CdHgTe2 (space group P21/c), sheet, 2 layers; LDA; electron band mass 0.14 m_0
Cs$_{2}$AlF$_{5}$ (cesium pentafluoroaluminate) (space group P4/mmm, no. 123); GGA-PBEsol; electron band mass 0.61 m_0
LaY3Cu4S4Te4 (space group P1); GGA-PBEsol; electron band mass 0.40 m_0
YMoN3 (space group Ama2); r²SCAN (remark: doubtful); electron band mass 0.69 m_0
C$_{2}$N$_{2}$H$_{5}$Cl (space group Cmc2$_{1}$, no. 36); HSE06+D3 (remark: doubtful); electron band mass 2.85 m_0
Cl1 P1 Zn2 (space group I$\bar{4}$2d, no. 122); GGA-PBEsol; electron band mass 0.18 m_0
As1 Cd2 P3 Si2 (space group C2, no. 5); r2SCAN+D4; electron band mass 0.34 m_0
Br1 Cs4 F1 H2 (space group Pmmm, no. 47); MS2; electron band mass 0.71 m_0
Mg2Cd3SeTe4 (space group R3m); LDA; electron band mass 0.08 m_0
Cl1 Sc1 Se1 (space group Pmmn, no. 59), atomically thin sheet, 3L; HSE06+D3; electron band mass 2.17 m_0
N2 Nb1 O4 Sr2 Ta1 (space group I4, no. 79); LDA; electron band mass 0.50 m_0
Ag3 Bi2 Fr1 K2 (space group R$\bar{3}$m, no. 166); GGA-PBEsol; electron band mass 0.19 m_0